DFT results

When Mn diffusion along the coincidence-site-lattice interface between Cu(111) and Al-terminated α-Al2O3(0001) (matched at 13:4 surface cells, rotated by 13.9°, Al2O3 strained by -4.2% and -4.2%) is calculated with DFT-PBEsol (remark: the same calculation in r2SCAN missed its lab check; an idealized interface; the cell's two interfaces act on each other across the thin layer), the ΔE_sub of Mn relative to the most stable Mn state there is 0.00 eV and the ΔE_int for Mn (interstitial or interstitialcy, relative to the most stable Mn state there) is 0.66 eV.